Simulation summary

| crystal | space group | method | result |
|---|---|---|---|
| monoclinic Ti4PtAuC3 | P2_1/m | r²SCAN | bulk elastic modulus 204 GPa |
| monoclinic Na23Ag(CN2)12 | Cm | r²SCAN | net magnetization 0.00 Bohr magnetons per atom |
| cubic HfZr3Pd2 | Fd-3m | r²SCAN | net magnetization 0.00 Bohr magnetons per atom |
| tetragonal NaBa2La5Zn16Al8 | P4/mmm | r²SCAN+rVV10 | mass per unit volume 5.40 g/cm3; energy relative to the most stable decomposition products 7 meV atom⁻¹; cohesive energy Ec 3.02 eV/atom; density of states at the Fermi energy 0.36 per eV per atom |